DFT results

vacancy-ordered double perovskite Rb2PtBr6
functional: DFT-PBE
lattice parameter a: 10.75 Å
experimental value: a = 10.41 Å (K2PtCl6 type, cubic, X-ray powder diffraction)

Mo3TeSe5, sheet
functional: PET-OMat-S (machine-learned potential)
E_form: -0.6 eV per atom

hexagonal Rh3Al (P63/mmc, no. 194), neutral vacant Rh site, supercell size: 24 atoms
functional: DFT-r2SCAN
average DOS within approximately ±0.4 eV of the Fermi level: 0.903 states/eV per atom

trigonal MgZn2O3 (P3m1, no. 156), Cu-for-Zn substitution (site 3 of 4), 8.33% Cu substitution
functional: DFT-PBE
remark: doubtful
total spin magnetic moment of the cell: 1 μB
largest on-site spin moment: 0.563 μB

monoclinic YAl2N3 (P21/m, no. 11)
functional: DFT-r2SCAN
average volume per atom: 11 A^3/atom

CrSi2-type TaGe2
functional: AM05
average DOS within approximately ±0.4 eV of the Fermi level: 0.328 states/eV per atom

monoclinic ordered Cs2Sn0.5Ge0.5I0.5Cl5.5 (Cm, no. 8)
functional: DFT (LDA)
theoretical bandgap energy: 1.5 eV

monoclinic In2GaAsSb2 (Pm, no. 6), neutral Ga-on-As antisite (next to 4 In), 24-atom supercell, elemental reference states
functional: PET-OMat-S+D3(BJ) (machine-learned potential)
formation energy: 1.5 eV

monoclinic ordered Ge0.5Si2.5N4 (Pm, no. 6)
functional: DFT-PBEsol
theoretical max. energy gap near E_F: 3.848 eV
theoretical E_LUMO − E_HOMO: 3.848 eV

tetragonal BaCa2NSb (P4/mmm, no. 123)
functional: SCAN
C33: 89.94 GPa
C44: 26.24 GPa
Poisson's ratio (Hill): 0.191

tetragonal Cd3SSe2 (I-4m2, no. 119), (1 0 0) surface plane, 4.3 Å thick film
functional: DFT-PBE
surface energy per unit area: 0.2 J/m2

monoclinic ordered Pt2Ge0.25Si0.75 (P2/m, no. 10)
functional: DFT-PBEsol
average DOS within approximately ±0.4 eV of the Fermi level: 0.270 states/eV per atom

GeSi2N4 (Pm)
functional: DFT (LDA)
remark: doubtful: it includes the strain energy of another functional's geometry
E_form: -1.0 eV per atom

monoclinic Na9Sb2P (C2/m, no. 12), Te-for-Sb substitution, 1 of 4 replaced
functional: TPSS
remark: doubtful: it includes the strain energy of another functional's geometry
substitution energy: -0.3 eV

rhombohedral LaCoO3, (11-20) surface plane, 10.8 Å thick film
functional: PET-MAD-S 1.6 (machine-learned potential)
surface energy per unit area: 1.5 J/m2

monoclinic ordered Mg0.875Zn0.125O (P2/m, no. 10), P-for-O substitution (site 4 of 4), 1 of 16 replaced
functional: SevenNet-0 (machine-learned potential)
substitution energy: 8.4 eV